[HSE06] Cs2Zn3S4 [Ibam]: calculated energy band gap = 4.1 eV